Formula  Theory  Remark  Harmonic free energy of adsorption at 10 Pa and 200 °C [eV]  Harmonic free energy of adsorption at 10 Pa and 300 °C [eV]  Harmonic free energy of adsorption at 10 Pa and 400 °C [eV]
Ni(PF₃)₄/NiSi(111) with mixed Ni/Si termination  rev-vdW-DF2  this method missed its lab check on binding energies  0.84  1.11  1.38